{"compound": "Y3NiIn3Sn2 intermetallic", "space_group": "P-62m", "method": "r2SCAN", "average DOS within approximately ±0.2 eV of the Fermi level [states/eV per atom]": 0.543}
{"compound": "Sr2NiGe (strontium nickel germanide)", "space_group": "R3m", "system": "(11-20) slab, film 8.4 angstroms in thickness", "method": "r2SCAN", "average DOS within approximately ±0.2 eV of the Fermi level [states/eV per atom]": 0.839}
{"compound": "Pb2TaRuO6", "space_group": "R-3", "method": "r2SCAN+rVV10", "average DOS within approximately ±0.2 eV of the Fermi level [states/eV per atom]": 0.333, "degree of spin polarisation around EF [%]": -99.90, "maximum local spin moment [Bohr magnetons]": 0.680}
{"compound": "Hf5Co4Zn intermetallic", "space_group": "P4/mmm", "method": "HISS", "average DOS within approximately ±0.2 eV of the Fermi level [states/eV per atom]": 0.273, "degree of spin polarisation around EF [%]": 73.50, "maximum local spin moment [Bohr magnetons]": 1.717}
{"compound": "(11-20)-oriented AlB2-type hafnium diboride surface", "system": "film 6.3 angstroms in thickness", "method": "LDA", "average DOS within approximately ±0.2 eV of the Fermi level [states/eV per atom]": 0.376}
{"compound": "TiMoC (titanium molybdenum carbide)", "space_group": "R3m", "system": "(11-20) slab, film 6.0 angstroms in thickness", "method": "HISS", "average DOS within approximately ±0.2 eV of the Fermi level [states/eV per atom]": 0.493}
{"compound": "BaSrIrGa", "space_group": "R3m", "system": "(11-20) surface, 8.7 Å film", "method": "MS1", "average DOS within approximately ±0.2 eV of the Fermi level [states/eV per atom]": 0.716}
{"compound": "Ti3AuAl2", "space_group": "Cmmm", "system": "(010) surface, 17.6 Å film", "method": "r2SCAN", "average DOS within approximately ±0.2 eV of the Fermi level [states/eV per atom]": 1.068}
{"compound": "Ni5Ge (nickel germanide)", "space_group": "Cmmm", "system": "(010) slab, film 10.4 angstroms in thickness", "method": "HISS", "average DOS within approximately ±0.2 eV of the Fermi level [states/eV per atom]": 0.167, "degree of spin polarisation around EF [%]": 30.19, "maximum local spin moment [Bohr magnetons]": 0.913}
{"compound": "Nb3MoRu2 intermetallic", "space_group": "P4/mmm", "system": "(110) slab, film 6.7 angstroms in thickness", "method": "r2SCAN", "remark": "doubtful", "average DOS within approximately ±0.2 eV of the Fermi level [states/eV per atom]": 0.920}
{"compound": "Ag2Cu7 intermetallic", "space_group": "Immm", "system": "(110) slab, film 6.3 angstroms in thickness", "method": "r2SCAN", "remark": "doubtful", "average DOS within approximately ±0.2 eV of the Fermi level [states/eV per atom]": 0.300}
{"compound": "Zr2Ni4InGa intermetallic", "space_group": "P-3m1", "method": "SOGGA", "average DOS within approximately ±0.2 eV of the Fermi level [states/eV per atom]": 0.660}
{"compound": "(100)-oriented magnesium silicide surface", "space_group": "P4/nmm", "system": "film 10.3 angstroms in thickness", "method": "mBEEF", "average DOS within approximately ±0.2 eV of the Fermi level [states/eV per atom]": 0.272}
{"compound": "BaRh2In", "space_group": "R-3m", "system": "(11-20) surface, 9.2 Å film", "method": "PBEsol", "average DOS within approximately ±0.2 eV of the Fermi level [states/eV per atom]": 0.679}
{"compound": "CaTi2N3", "space_group": "Immm", "system": "(010) surface, 10.3 Å film", "method": "r2SCAN", "average DOS within approximately ±0.2 eV of the Fermi level [states/eV per atom]": 0.355}
{"compound": "Pt3In intermetallic", "space_group": "I4/mmm", "system": "(100) slab, film 8.1 angstroms in thickness", "method": "r2SCAN", "average DOS within approximately ±0.2 eV of the Fermi level [states/eV per atom]": 0.754}
{"compound": "NbPdZn2 intermetallic", "space_group": "P4/mmm", "system": "(110) slab, film 6.1 angstroms in thickness", "method": "HSE06", "remark": "doubtful", "average DOS within approximately ±0.2 eV of the Fermi level [states/eV per atom]": 0.622}
{"compound": "Ti3B3N", "space_group": "Cmcm", "system": "(001) surface, 7.5 Å film", "method": "HISS", "average DOS within approximately ±0.2 eV of the Fermi level [states/eV per atom]": 0.326}
{"compound": "Ba4AuAg2 intermetallic", "space_group": "C2/m", "system": "(010) slab, film 12.0 angstroms in thickness", "method": "HSE06", "average DOS within approximately ±0.2 eV of the Fermi level [states/eV per atom]": 0.702}
{"compound": "RuPtNi2Al2", "system": "(110) film, about 8 Å thick, with Ge for the outermost Al", "method": "r2SCAN", "average DOS within approximately ±0.2 eV of the Fermi level [states/eV per atom]": 0.882}
{"compound": "TaGa2Al intermetallic", "space_group": "I4/mmm", "system": "(100) slab, film 15.2 angstroms in thickness", "method": "r2SCAN", "average DOS within approximately ±0.2 eV of the Fermi level [states/eV per atom]": 0.334}
{"compound": "Nb1 Pt1 S2 Se2", "space_group": "Pm", "system": "2D form, 2 layers thick", "method": "HSE06+D3(BJ)", "average DOS within approximately ±0.2 eV of the Fermi level [states/eV per atom]": 0.400}
{"compound": "(11-20)-oriented C1 Cu1 Nb2 S2 surface", "space_group": "P3m1", "system": "film 8.3 angstroms in thickness", "method": "PBEsol", "average DOS within approximately ±0.2 eV of the Fermi level [states/eV per atom]": 0.405}
{"compound": "(10-10)-oriented C1 N2 Nb2 Zr1 surface", "space_group": "P-3m1", "system": "film 10.9 angstroms in thickness", "method": "PBEsol", "average DOS within approximately ±0.2 eV of the Fermi level [states/eV per atom]": 0.393}